Calculated properties

initially adsorbate-free p(2×2) buckled-dimer Si0.5Ge0.5(100), bearing 4.9 adsorbed Cl atoms per nm², reaction Cl(g) → Cl(surface), lateral cell area of 1.23 nm² by r²SCAN+rVV10 (remark: this method missed its lab check on metals; one random arrangement of the alloy) -> average reaction energy from zero to this coverage -3.85 eV
*SiH3I → *SiH3 + *I on Mo5Si3(110) (Si-terminated) by RPBE//rev-vdW-DF2 (remark: it probably has a faster way to split; only an estimate, as no saddle converged) -> activation energy from the adsorbed reactant 0.44 eV, ETS − E(gas-phase reactant) -0.11 eV
amorphous W64B20N16 with one added Re atom, seeded in the largest open-volume sites and relaxed, site-averaged by RPBE on r²SCAN geometries (remark: not checked against measurements; a learned potential made the glass) -> solution energy referenced to bulk Re 0.80 eV
amorphous oxide of In and Ga in the atomic ratio 1:2, O atom (bonded to 2 In and 2 Ga; 2.90 Å from the defect) at an O vacancy (charge 0; the missing O was bonded to 3 Ga; nearest metals Ga at 1.5 Å, Ga at 1.5 Å, Ga at 2.4 Å, Ga at 3.0 Å and Ga at 3.0 Å) by LAK on r²SCAN geometries (remark: such values missed their lab check; a learned potential made the glass) -> nuclear quadrupole coupling constant C_Q of ¹⁷O 0.88 MHz
F2 on an otherwise clean Al(111) surface, coverage 0.91 per nm², reacted: split into 2 × F (on Al), 1 F-F bond opened by RPBE -> shortest bond from adsorbate F to surface Al 1.71 Å
reaction HCOOH* → HCO* + OH* on Ru(0001) precovered with 1.9 (MeCp) per nm², simulation cell of 1.59 nm² in the surface plane by optB88-vdW//rev-vdW-DF2 (remark: the same calculation in rev-vdW-DF2 missed its lab check on clean surfaces' barriers; any barrier to entering the layer is left out) -> ETS − E(gas-phase reactant) -0.58 eV
Ir diffusion in the Rh bulk by RPBE (remark: the same calculation in r2SCAN missed its lab check) -> migration energy of the Ir–vacancy pair on Rh sites 2.12 eV
4H-silicon carbide, Ge_{Si}-B_{Si} complex, 4H polytype, charge 0, spin 1/2, on the hexagonal site of Si and the hexagonal site of Si, about C1 symmetry, nucleus: Si with 4 C at 1.86 to 1.89 Å, 1.86 Å from the atom with the most spin, the lower in isotropic coupling's size of 2 such by PBEsol on HSE06 geometries -> Voronoi atomic spin population ρ 0.008 electrons